We ran r2SCAN with a full core hole on an O atom (neighbours Ga at 1.86 Å (which has 4 O), Ga at 1.90 Å (4 O), Zn at 2.03 Å (4 O), Zn at 2.27 Å (4 O)) in amorphous InGaZnO4 of low density (5.24 g/cm³) (defect-free, quenched sample 7, 1 eV broadening, energy scale calibrated to ZnO's measured peak) (remark: not checked against measurements; a learned potential made the glass) and found that its σ_peak (O K-edge absorption, 1st of 3 peaks) is 1.46 Mb, its absolute height of the 2nd of 3 peaks in the oxygen K-edge absorption spectrum is 1.00 Mb and its photoabsorption cross-section σ at the 3rd of 3 O K-edge peaks is 0.36 Mb.

When cleavage along the (10-11) plane of Zr (P6_3/mmc) (cleaved between atomic layers spaced 2.06 Å apart) is calculated with PBEsol on rescaled r2SCAN geometries (remark: not checked against measurements; may be of another magnetic state), the relaxed W_sep (1×1 cell, total for the two surfaces) is 3.49 J/m2, the sum of the unrelaxed surface energies of the two cleavage faces (γ1 + γ2) is 3.62 J/m2 and the maximum traction under rigid separation (estimated at the r2SCAN peak-traction opening) is 15.3 GPa.

When the reaction O-H* + ZrCp(NMe2)3 → O-Zr(C5H5)(NMe2)2* + HNMe2 (first ligand exchange) on Si(100)-(2×1) with one Si–OH and one Si–H on every dimer (same-side OH ordering along the row) (1.18 nm² supercell) is calculated with r2SCAN+rVV10 (remark: this method missed its lab check on barriers; a barrierless path may exist; the saddle may be that of another motion), the activation energy barrier relative to an intermediate state is 0.05 eV, the relative energy of the TS (separated reactants = 0) is -1.07 eV, the back-reaction barrier from the surface-bound products is 0.78 eV and the largest energy rise from any state to any later state along the reaction coordinate, including product desorption is 0.31 eV.

When the second intermediate in the aqueous cleavage of the Si-Sb bond of Si(OH)3-SbH2 (a cluster model of antimony-doped silicon) by water (3 further explicit waters, in pure water, associative path; at this point: with the bond broken and a new group on the center) is calculated with ωB97M-V/SMD//B3LYP-D4, the IAO-derived charge of the silicon center is 1.96 e and the intrinsic atomic orbital (IAO) charge of the departing antimony is -0.53 e.

We ran LAK on r2SCAN geometries on an O atom (bonded to 3 In and 1 Zn; 3.07 Å from the defect) at interstitial H (charge -1; as a hydroxyl; nearest metals Zn at 2.4 Å, In at 2.8 Å, In at 2.9 Å, In at 3.0 Å and In at 3.1 Å) in amorphous In-Zn oxide (In:Zn = 2:1) (remark: such values missed their lab check; a learned potential made the glass; metals trap two of the electrons, and in HSE06 such forms are almost never as stable as charge +1) and found that its ¹⁷O quadrupolar coupling constant C_Q is 1.93 MHz.

When the etch step (*Si)2SiH2 → the surface without it + SiH2(g) (SiH2 leaving; once the site has reacted with 1 H2) on H/Si0.5Ge0.5(100)-(2×1) at a coverage of one H on each dimer atom (Si site with initial bond lengths Si–H 1.49 and 1.49 Å, Si–Si 2.35 and 2.35 Å, cleavage of the 2.35 Å bond, 1.22 nm² surface cell) is calculated with HSE06-D3(BJ)//r2SCAN+rVV10 with a ωB97M-V cluster correction (remark: r2SCAN+rVV10 missed its lab check on barriers; no saddle was found; one random arrangement of the alloy), the activation energy is 4.85 eV.

When near-interface trivalent silicon (two Si back bonds, one O back bond), Al2O3 on Si(001) (0.6 Å into the Si from interface 2, the lower (001) face of Si against Al2O3, total charge 0, reaction: Si-H + H′2 → Si-H′ + HH′) is calculated with r²SCAN (remark: one path at one site in one model; only H's modes are counted; the same calculation in HSE06 missed its lab check), the ΔE_ZPE‡ (forward, H) is -0.052 eV, the ZPE correction to the forward barrier (D) is -0.037 eV, the ΔE_ZPE,rev (H) is -0.070 eV, the change in reverse barrier height due to zero-point energy, D case is -0.050 eV, the zero-point vibrational energy (ZPVE) correction to the energy of reaction, with H is 0.018 eV and the ZPE correction to ΔE_rxn with D in place of H is 0.013 eV.

When the product complex of the gas-phase ligand exchange RhCl(PF3)2 + Al(C2H5)3 → Rh(C2H5)(PF3)2 + Al(C2H5)2Cl (singlet) is calculated with PBE0-D3(BJ)//ωB97X-D3(BJ) (remark: not checked against measurements), the enthalpy at 298 K with respect to the infinitely separated reactants is -199.8 kJ/mol.

We ran harmonic transition-state theory on rev-vdW-DF2 on the loss of one O atom from adsorbed HCHO to the Ru(0001) surface, leaving CH2* and O*, at a CO precoverage of 9.8 per nm² (surface cell area 1.02 nm²) (remark: this method missed its lab check on clean surfaces' barriers) and found that its base-10 logarithm of the forward reaction rate constant in s⁻¹ at 200 °C is 1.8, its base-10 logarithm of the forward reaction rate constant in s⁻¹ at 300 °C is 3.6, its base-10 logarithm of the forward reaction rate constant in s⁻¹ at 400 °C is 4.9 and its lg(k_rev/s⁻¹) at 300 °C, site-normalised, unit coverages is -3.1.

When one H substituting for O in amorphous Ga-Sn-Zn oxide (Ga:Sn:Zn = 1:2:4) (site mean) is calculated with HSE06 (relaxed in HSE06) (remark: a learned potential made the glass; not checked against measurements; leaves out levels buried in the valence band, so may be too shallow; some of its traps are shallow in r2SCAN, and may ionise in a larger cell), the occupied KS defect level relative to the CBM, charge state -1 is -1.22 eV.

We ran r2SCAN+rVV10 on r2SCAN geometries on the recoil ejection of S from the surface of S/Cu(111) at a coverage of 4.6 atoms/nm² (outermost S atom with 3 S-Cu bonds to the surface, recoil along the outward surface normal, 0.66 nm² cell, 0 K) (remark: the same calculation in r2SCAN missed its lab check on differences between elements' cohesive energies) and found that its single-point removal energy of neutral S with no geometry optimization is 4.75 eV.

We ran RPBE on an isolated nickel adatom on the (0001) surface of cobalt subjected to 1.5% tensile biaxial strain (remark: not checked against measurements) and found that its Ed (hopping, easiest direction) is 0.151 eV.

When an antimony–aluminum defect pair (Sb_Ge–Al_Ge) in diamond-cubic Ge (Fd-3m) (at the measured lattice, charge 0, atom: Al with 3 Ge at 2.43 Å and 1 Sb at 2.63 Å, part of the defect) is calculated with PBEsol ΔSCF on r2SCAN geometries (remark: such values missed their lab check, which had only other elements; one k-point can split like atoms by about 0.3 eV), the Al 2p binding energy minus that of aluminum substituting for germanium in charge state -1 is 0.41 eV.

When antipolar orthorhombic (Pbca) ZrO2 with uncompensated vacancies on 3.12% of the O sites (clamped to the polar phase's (001) plane at +2% biaxial strain, in its own lowest orientation, Zr32O62 cell) is calculated with LDA (remark: not checked against measurements), the total energy relative to the ferroelectric orthorhombic (Pca2_1) film is -18.4 meV per formula unit.

When a Zn atom (bonded to 4 O; 2.74 Å from the defect) at an O vacancy holding one H (charge -1; as H on metal; the missing O was bonded to 1 In, 2 Ga and 1 Zn; nearest metals In at 1.6 Å, Ga at 2.0 Å, Ga at 2.1 Å, Zn at 2.7 Å and Ga at 3.5 Å) in amorphous In-Ga-Zn oxide (In:Ga:Zn = 2:3:1) is calculated with HSE06 on r2SCAN geometries (remark: such values missed their lab check; a learned potential made the glass; it may ionize in a larger cell; metals trap two of the electrons, and in HSE06 such forms are almost never as stable as charge +1), the C_Q (e²qQ/h) of ⁶⁷Zn is 47.7 MHz.

When near-interfacial V_O defect with one N atom added, a-La2O3 on a-HfO2 (0.5 Å from interface 1 on the amorphous HfO2 side) is calculated with HSE06 (remark: one site in one model; a metastable level; includes a wider rearrangement of the stack; this method missed its lab check), the Et − Ev (+3/+2), a-La2O3 is 2.39 eV, the Et − Ev (+2/+1), a-La2O3 is 1.19 eV and the Et − Ev (+1/0), a-La2O3 is 2.18 eV.

When P on Si's site in Si2ON2 (Cmc21) (in the growth that favours it most, with chemical potentials relative to the elements of 0 eV for P and -1.69 eV for Si) is calculated with r2SCAN with HSE06 band edges (remark: not checked against measurements), the defect formation energy ΔHD,q (q = -2, EF = EV) is 13.85 eV.

When the reactant complex of the gas-phase protolysis Pt(CH3)F(CO)2 + HF → PtF2(CO)2 + CH4 (singlet) is calculated with ωB97X-D3(BJ), the H–C separation for the bond created by the reaction is 4.12 angstrom and the Mayer bond order of the new H–C bond made by the reaction is 0.00.

When silver interstitial at the S-core 30-degree Shockley partial in ZnS (F-43m) (Burgers vector 1/6⟨112⟩, line along ⟨110⟩, glide plane (111), core structure: glide set, unreconstructed, one defect per 15.2 Å of line) is calculated with r²SCAN (remark: this method missed its lab check in Si; includes the potential of a charged line, which depends on the cell), the Eb to the dislocation (q = +1, Eb > 0 attractive) is 2.16 eV.

We ran HSE06+D3(BJ) on V_O near the a-Al2O3/1L-MoS2 interface (5.3 Å deep in the a-Al2O3 layer measured from interface 2, bonded to 3 Al) (remark: one site in one model; one charge is only metastable; a nearby site is lower; a lower state of another sort isn't counted; not converged with the cell's size; a lower structure may be missing; this method missed its lab check) and found that its Et − Ev (+2/0), a-Al2O3 is 3.66 eV and its EC − Et (+2/0, a-Al2O3) is 1.78 eV.

We ran r²SCAN on an O atom (neighbours Ga at 1.85 Å (which has 3 O), Zn at 1.95 Å (4 O), In at 2.08 Å (5 O); 3.04 Å from the defect) at an O vacancy with one H 2.2 Å away (charge 0; as H on metal; the missing O was bonded to 2 In and 1 Ga; the metals nearest to the vacant site are Ga at 1.7 Å, In at 2.0 Å, In at 2.4 Å, Ga at 3.4 Å and Zn at 3.5 Å) in amorphous 3:1:2 indium-gallium-zinc oxide (remark: a learned potential made the glass; this form is never the stable one in HSE06) and found that its s-orbital spin population in the atom's PAW sphere is 0.006 electrons and its p-electron spin moment of the atom within its PAW sphere is 0.042 electrons.

We ran r2SCAN on HSE06 geometries on Hf on Al's site in wurtzite AlN (P63mc) (charge -1, spin 1, about Cs symmetry, nucleus: Al with 4 N at 1.84 to 1.91 Å, 5.25 Å from the atom with the most spin) (remark: the ground state is unsure; the isotropic part lacks core polarization) and found that its a_iso(²⁷Al) is 34.5 MHz and its ²⁷Al dipolar hyperfine coupling b (A∥ = a_iso + 2b) is 1.48 MHz.

When the reaction O-H* + TiCl4 → O-TiCl3* + HCl (first ligand exchange) on hydroxylated α-Al2O3(1-102), with 4.1 terminal OH and 4.1 bridging OH per nm² (1.22 nm² cell) is calculated with r2SCAN+rVV10 (remark: other bonds change too), the final-state Ti–O bond length (new bond) is 1.70 angstrom.

We ran r²SCAN on a Ga atom (neighbours O at 1.90, 2.01, 2.01, 2.05 and 2.18 Å; H at 1.73 Å; nearest metal Ga at 2.96 Å; 1.73 Å from the defect) at an O vacancy with one H 3.4 Å away (charge 0; as H on metal; the missing O was bonded to 3 Ga; the metals nearest to the vacant site are Ga at 2.2 Å, Ga at 2.4 Å, Ga at 2.6 Å, Ga at 3.1 Å and Ga at 3.3 Å) in amorphous Ga2O3 (remark: a learned potential made the glass; this form is never the stable one in HSE06) and found that its s-orbital spin population in the atom's PAW sphere is 0.002 electrons, its p-electron spin moment of the atom within its PAW sphere is 0.002 electrons and its atomic d spin population ρd within the PAW radius is 0.002 electrons.